Calculated properties

Ti2SnO6 (No. 162), neutral vacant O site, μ_O at the O-rich limit
functional: DFT-r2SCAN
defect formation energy: 4.22 eV

HfTiN2 (No. 166), (10-14) slab, sites: 2
functional: RPA, on RPBE's structures
CO adsorption energy (RPA): -0.53 eV